Computed values

β-Si₃N₄, Mg–B defect pair (MgSi–BSi), charge 0, spin 1/2, about C1 symmetry, nucleus: N with 1 N at 1.44 Å and 3 Si at 1.88 to 2.03 Å, 1.44 Å from the atom with the most spin by PBEsol on HSE06 geometries -> isotropic hyperfine parameter A_iso of ¹⁴N -2.43 MHz, axial part b of the ¹⁴N hyperfine interaction (A∥ = a_iso + 2b) 3.15 MHz, ¹⁴N nuclear quadrupole coupling constant 3.55 MHz, spin density integrated over the atom's Voronoi cell 0.056 electrons
2H-AlN, N–Si defect pair (Nᵢ–Si(Al)), charge -1, spin 1/2, about C1 symmetry, nucleus: N with 3 Al at 1.84 to 1.95 Å and 1 Si at 1.85 Å, 1.85 Å from the atom with the most spin by r2SCAN on HSE06 geometries (remark: this charge is never the stable one; in a test radical the isotropic part was over 25% off the all-electron value) -> isotropic hyperfine parameter A_iso of ¹⁴N 34.2 MHz, axial part b of the ¹⁴N hyperfine interaction (A∥ = a_iso + 2b) 2.95 MHz
wurtzite GaN (P63mc), Sr on Ga's site, charge +1, spin 1, about Cs symmetry, nucleus: N with 3 Ga at 1.96 to 1.99 Å and 1 Sr at 2.34 Å, with the most spin, mean of 2 alike by HSE06 hybrid DFT -> isotropic hyperfine parameter A_iso of ¹⁴N 15.0 MHz, axial part b of the ¹⁴N hyperfine interaction (A∥ = a_iso + 2b) 18.5 MHz, ¹⁴N nuclear quadrupole coupling constant 3.99 MHz, asymmetry parameter of the electric-field-gradient (EFG) tensor 0.03, spin density integrated over the atom's Voronoi cell 0.788 electrons, spin-up minus spin-down s occupation in the atom's PAW sphere 0.021 electrons
BN (F-43m), S on N's site next to a vacancy of N, charge +1, spin 1/2, about Cs symmetry, nucleus: N with 4 B at 1.55 to 1.58 Å, 3.14 Å from the atom with the most spin, mean of 2 alike by r2SCAN on HSE06 geometries (remark: a lower, rearranged state exists; in a test radical the isotropic part was over 25% off the all-electron value) -> isotropic hyperfine parameter A_iso of ¹⁴N 11.9 MHz, axial part b of the ¹⁴N hyperfine interaction (A∥ = a_iso + 2b) 1.01 MHz